Computed values

* cubic Rb2MgHgF6 in Fm-3m: PBEsol wavenumber of the lowest-lying optical phonon at the Brillouin zone centre (negative if imaginary) 28.34 cm-1
* tetragonal FeCdGe2As4 in I-4: MACE-MPA-0 (machine-learned potential) wavenumber of the lowest-lying optical phonon at the Brillouin zone centre (negative if imaginary) 47.95 cm-1
* cubic TiIrCu4 in F-43m: PBEsol wavenumber of the lowest-lying optical phonon at the Brillouin zone centre (negative if imaginary) 89.40 cm-1
* cubic Cd3In in Pm-3m, (001) plane strained biaxially by +1.6%: r2SCAN wavenumber of the lowest-lying optical phonon at the Brillouin zone centre (negative if imaginary) 47.31 cm-1